Compound, Symmetry, Functional, Result
BaLaAlSe4, No. 11, r2SCAN+rVV10, electron occupation of the 5p subshell per barium atom 6.0; centre of gravity of the occupied Ba 5p states with respect to the top of the valence band -12.92 eV; electron occupation of the 5d subshell per lanthanum atom 1.7; electron occupation of the 4f subshell per lanthanum atom 0.2; centre of gravity of the occupied La 4f states with respect to the top of the valence band -1.47 eV; electron occupation of the 3p subshell per aluminum atom 1.8
Na3Bi3PaSe8, R-3m, r2SCAN+rVV10, electron occupation of the 4p subshell per selenium atom 4.7; centre of gravity of the occupied Se 4p states with respect to the top of the valence band -3.19 eV
Na2Tl3GaBr6, No. 12, r2SCAN+rVV10, electron occupation of the 6s subshell per thallium atom 1.9; centre of gravity of the occupied Tl 6s states with respect to the top of the valence band -4.29 eV; electron occupation of the 6p subshell per thallium atom 0.8; electron occupation of the 4s subshell per gallium atom 1.9; centre of gravity of the occupied Ga 4s states with respect to the top of the valence band -3.18 eV; electron occupation of the 4p subshell per gallium atom 0.9
Y2InBi, Cmcm, r2SCAN+rVV10, electron occupation of the 6s subshell per bismuth atom 1.6; band center ε_6s − EF of occupied Bi states -10.95 eV; electron occupation of the 6p subshell per bismuth atom 3.9; band center ε_6p − EF of occupied Bi states -2.41 eV
Ba(VO)2(PO4)2, P21/c, r2SCAN+U, electron occupation of the 5p subshell per barium atom 5.9; centre of gravity of the occupied Ba 5p states with respect to the top of the valence band -11.57 eV; electron occupation of the 3d subshell per vanadium atom 3.0; centre of gravity of the occupied V 3d states with respect to the top of the valence band -3.34 eV; electron occupation of the 3p subshell per phosphorus atom 1.0; centre of gravity of the occupied P 3p states with respect to the top of the valence band -6.44 eV
LaPt2Cu, No. 166, r2SCAN meta-GGA, electron occupation of the 5d subshell per lanthanum atom 2.0; band center ε_5d − EF of occupied La states -2.78 eV; electron occupation of the 4f subshell per lanthanum atom 0.2; band center ε_4f − EF of occupied La states -2.20 eV; electron occupation of the 5d subshell per platinum atom 9.1; band center ε_5d − EF of occupied Pt states -3.01 eV
C8H7N3O2, No. 2, r2SCAN+rVV10, electron occupation of the 2p subshell per carbon atom 2.6; centre of gravity of the occupied C 2p states with respect to the top of the valence band -5.36 eV; electron occupation of the 1s subshell per hydrogen atom 0.7; centre of gravity of the occupied H 1s states with respect to the top of the valence band -5.73 eV; electron occupation of the 2p subshell per oxygen atom 4.4; centre of gravity of the occupied O 2p states with respect to the top of the valence band -4.70 eV
La2Mg4RhIr, Amm2, r2SCAN meta-GGA, electron occupation of the 5d subshell per iridium atom 8.5; band center ε_5d − EF of occupied Ir states -2.32 eV
Mo6GaAl, No. 200, r2SCAN meta-GGA, electron occupation of the 4d subshell per molybdenum atom 5.3; band center ε_4d − EF of occupied Mo states -2.72 eV; electron occupation of the 4s subshell per gallium atom 1.0; band center ε_4s − EF of occupied Ga states -7.75 eV; electron occupation of the 4p subshell per gallium atom 2.3; band center ε_4p − EF of occupied Ga states -3.45 eV
Cm2Rh3Cu, No. 166, r2SCAN meta-GGA, per-atom curium 6d orbital population (occupied states) 2.2; mean energy of the occupied curium 6d states measured from EF -2.75 eV; per-atom curium 5f orbital population (occupied states) 7.1; mean energy of the occupied curium 5f states measured from EF -3.29 eV; electron occupation of the 4d subshell per rhodium atom 8.3; band center ε_4d − EF of occupied Rh states -2.40 eV
In2TiTa2S6, No. 12, r2SCAN meta-GGA, electron occupation of the 3p subshell per sulfur atom 4.5; band center ε_3p − EF of occupied S states -4.02 eV
Tl3Sr2CeSe6, No. 12, r2SCAN+rVV10, electron occupation of the 4p subshell per selenium atom 4.8; band center ε_4p − EF of occupied Se states -1.58 eV
C18H16BNO4, No. 9, r2SCAN+rVV10, electron occupation of the 2p subshell per carbon atom 2.7; centre of gravity of the occupied C 2p states with respect to the top of the valence band -5.22 eV; electron occupation of the 1s subshell per hydrogen atom 0.7; centre of gravity of the occupied H 1s states with respect to the top of the valence band -6.22 eV; electron occupation of the 2p subshell per boron atom 1.1; centre of gravity of the occupied B 2p states with respect to the top of the valence band -7.25 eV
luzonite-type InGa3N4, -, r2SCAN meta-GGA, electron occupation of the 4p subshell per gallium atom 1.0; centre of gravity of the occupied Ga 4p states with respect to the top of the valence band -3.40 eV; electron occupation of the 2p subshell per nitrogen atom 4.2; centre of gravity of the occupied N 2p states with respect to the top of the valence band -2.67 eV
C12H24MnN6O8, No. 2, r2SCAN+rVV10, electron occupation of the 2p subshell per nitrogen atom 3.5; centre of gravity of the occupied N 2p states with respect to the top of the valence band -5.88 eV; electron occupation of the 1s subshell per hydrogen atom 0.5; centre of gravity of the occupied H 1s states with respect to the top of the valence band -7.70 eV; electron occupation of the 3d subshell per manganese atom 5.2; centre of gravity of the occupied Mn 3d states with respect to the top of the valence band -1.97 eV
Fr2RbYbF6, No. 225, r2SCAN meta-GGA, electron occupation of the 4p subshell per rubidium atom 6.0; centre of gravity of the occupied Rb 4p states with respect to the top of the valence band -8.64 eV; electron occupation of the 5d subshell per ytterbium atom 1.1; centre of gravity of the occupied Yb 5d states with respect to the top of the valence band -3.73 eV; electron occupation of the 4f subshell per ytterbium atom 13; centre of gravity of the occupied Yb 4f states with respect to the top of the valence band -1.08 eV
YScRhPd, No. 216, r2SCAN meta-GGA, electron occupation of the 4d subshell per yttrium atom 2.1; band center ε_4d − EF of occupied Y states -2.75 eV; electron occupation of the 3d subshell per scandium atom 1.7; band center ε_3d − EF of occupied Sc states -2.37 eV; electron occupation of the 4d subshell per rhodium atom 8.4; band center ε_4d − EF of occupied Rh states -2.57 eV
Na2TlNpBr6, No. 146, r2SCAN+U, electron occupation of the 4p subshell per bromine atom 5.5; centre of gravity of the occupied Br 4p states with respect to the top of the valence band -2.32 eV
Ti3NbSb, No. 2, r2SCAN meta-GGA, electron occupation of the 3d subshell per titanium atom 2.9; band center ε_3d − EF of occupied Ti states -1.31 eV; electron occupation of the 4d subshell per niobium atom 4.5; band center ε_4d − EF of occupied Nb states -1.73 eV; electron occupation of the 5s subshell per antimony atom 1.5; band center ε_5s − EF of occupied Sb states -10.58 eV
CsLiPdF6, P312, r2SCAN meta-GGA, electron occupation of the 5p subshell per cesium atom 6.0; centre of gravity of the occupied Cs 5p states with respect to the top of the valence band -4.88 eV; electron occupation of the 4d subshell per palladium atom 7.5; centre of gravity of the occupied Pd 4d states with respect to the top of the valence band -3.14 eV; electron occupation of the 2p subshell per fluorine atom 5.6; centre of gravity of the occupied F 2p states with respect to the top of the valence band -2.43 eV
Sr3Pt4Sb4, Immm, r2SCAN+rVV10, electron occupation of the 5d subshell per platinum atom 9.2; band center ε_5d − EF of occupied Pt states -3.38 eV; electron occupation of the 5s subshell per antimony atom 1.7; band center ε_5s − EF of occupied Sb states -9.81 eV; electron occupation of the 5p subshell per antimony atom 3.8; band center ε_5p − EF of occupied Sb states -3.52 eV
Ca28Al11, Imm2, r2SCAN meta-GGA, electron occupation of the 3p subshell per aluminum atom 3.8; band center ε_3p − EF of occupied Al states -0.98 eV
Ba7H12Br2, P-6, r2SCAN meta-GGA, electron occupation of the 5p subshell per barium atom 6.0; centre of gravity of the occupied Ba 5p states with respect to the top of the valence band -11.49 eV; electron occupation of the 1s subshell per hydrogen atom 1.7; centre of gravity of the occupied H 1s states with respect to the top of the valence band -0.78 eV; electron occupation of the 4p subshell per bromine atom 5.8; centre of gravity of the occupied Br 4p states with respect to the top of the valence band -2.67 eV
C13H13N3OS, No. 4, r2SCAN+rVV10, electron occupation of the 2p subshell per nitrogen atom 3.3; centre of gravity of the occupied N 2p states with respect to the top of the valence band -5.76 eV; electron occupation of the 3p subshell per sulfur atom 4.4; centre of gravity of the occupied S 3p states with respect to the top of the valence band -1.51 eV
Y2PaMoO8, No. 65, r2SCAN meta-GGA, electron occupation of the 4d subshell per molybdenum atom 3.5; centre of gravity of the occupied Mo 4d states with respect to the top of the valence band -4.94 eV; electron occupation of the 2p subshell per oxygen atom 4.8; centre of gravity of the occupied O 2p states with respect to the top of the valence band -4.06 eV
La4AuGa3, No. 25, r2SCAN meta-GGA, electron occupation of the 4s subshell per gallium atom 1.1; band center ε_4s − EF of occupied Ga states -5.89 eV; electron occupation of the 4p subshell per gallium atom 2.2; band center ε_4p − EF of occupied Ga states -1.47 eV
KTP-type thallium titanyl phosphate, -, r2SCAN meta-GGA, electron occupation of the 3p subshell per phosphorus atom 1.0; centre of gravity of the occupied P 3p states with respect to the top of the valence band -5.49 eV; electron occupation of the 2p subshell per oxygen atom 4.9; centre of gravity of the occupied O 2p states with respect to the top of the valence band -2.95 eV
Ca2Mg6Ge3, No. 189, r2SCAN meta-GGA, electron occupation of the 4s subshell per germanium atom 1.8; band center ε_4s − EF of occupied Ge states -8.41 eV; electron occupation of the 4p subshell per germanium atom 4.4; band center ε_4p − EF of occupied Ge states -2.18 eV
DyZnTl, No. 194, r2SCAN meta-GGA, electron occupation of the 6p subshell per thallium atom 2.9; band center ε_6p − EF of occupied Tl states -2.26 eV
Cu2ZrTe3, No. 12, r2SCAN+rVV10, electron occupation of the 3d subshell per copper atom 9.8; band center ε_3d − EF of occupied Cu states -3.08 eV; electron occupation of the 4d subshell per zirconium atom 3.0; band center ε_4d − EF of occupied Zr states -3.01 eV; electron occupation of the 5s subshell per tellurium atom 1.8; band center ε_5s − EF of occupied Te states -11.78 eV
Sc4Rh2CuZn, R-3m, r2SCAN meta-GGA, electron occupation of the 3d subshell per scandium atom 1.9; band center ε_3d − EF of occupied Sc states -2.14 eV; electron occupation of the 4d subshell per rhodium atom 8.5; band center ε_4d − EF of occupied Rh states -2.74 eV; electron occupation of the 3d subshell per copper atom 9.7; band center ε_3d − EF of occupied Cu states -3.40 eV
Y12Ni6Pt, No. 204, r2SCAN meta-GGA, electron occupation of the 4d subshell per yttrium atom 2.1; band center ε_4d − EF of occupied Y states -1.58 eV; electron occupation of the 3d subshell per nickel atom 8.9; band center ε_3d − EF of occupied Ni states -2.01 eV; electron occupation of the 5d subshell per platinum atom 9.1; band center ε_5d − EF of occupied Pt states -2.82 eV